Computed values

Compound	Space group	System	Method	Isomer shift against Ru metal (Ru) [mm/s]	Quadrupole coupling (Ru) [mm/s]	Field gradient Vzz (Ru) [×10²¹ V/m²]	Field gradient's asymmetry (Ru)
Hf3Ru3Ge2Si	P-62m	99Ru Mössbauer spectrum	r2SCAN	-0.30	0.13	1.68	0.51
Mn5Ru	C2/m	99Ru Mössbauer spectrum	r2SCAN	-0.15	0.15	1.98	0.50
Sc₃Ru₂RhSn₃	P6̄2m	Mössbauer signal from 99Ru nuclei	r2SCAN	-0.28	0.76	9.76	0.00
YRuP	Pnma	Mössbauer signal from 99Ru nuclei	r2SCAN	-0.47	0.54	6.97	0.15